Crystal	Functional	Ir Hirshfeld charge (first reactant) [e]	N–H interatomic distance for the bond undergoing reaction in the second reactant [angstrom]	Mayer bond order in reactant 2 of the N–H bond involved in the reaction	Hirshfeld charge of the nitrogen atom in the second reactant [e]
gas-phase oxidative addition Ir(C2H4)Cp + NH3 → IrH(C2H4)(NH2)Cp	ωB97X-D3(BJ)	0.16	1.01	1.00	-0.33